Formula; Symmetry; Case; Theory; Computed band gap Eg [eV]
AlAs3In2; C2; -; r²SCAN+D3(BJ); 0.93
V2TaMoS8; Imm2; -; optPBE-vdW; 0.00
AgBi2S3F; P21/m; (010) surface, 7.9 Å film; HSEsol+SOC; 1.59
Al2GeNi4Si5; P1; -; HSE; 0.00